| crystal | case | method | remark | harmonic band position averaged over modes with intensities as weights [cm^-1] | harmonic frequency of the deuterated isotopologue (D replacing H) [cm^-1] |
|---|---|---|---|---|---|
| α-cristobalite SiO2(101) with a single-silanol density of 4.9 nm⁻² | band of the Si-O stretch of OH bonded to Si (mixed with the motion of the slab's own bonds; bend of OH bonded to Si; the higher in wavenumber of 2 such; 4 modes per cell) at the reacting site before the step Ga-O-H* + HfCl4 → Ga-O-HfCl3* + HCl (earlier: GaMe3 binds at O-H and loses Me as CH4, then H2O replaces the grafted group's Me with OH, releasing CH4 (twice)), 1.6 nm² cell | r2SCAN+rVV10 | such values missed their lab check in r2SCAN+rVV10 | 970 | 939 |